Calculated properties

Within r²SCAN, Y4RuRh2 [I4/mmm] is found to have an unscreened plasma energy of the conduction electrons of 4.33 eV, a lowest unscreened intraband plasma energy over electric-field directions of 4.17 eV, an energy of the lowest-lying plasmon of 11.04 eV, a localized surface plasmon resonance quality factor −ε1/ε2 at 633 nm of 0.12, a solar absorptance αs (opaque) of 42 % and a visible transmittance T_vis at a film thickness of 10 nm of 34 %.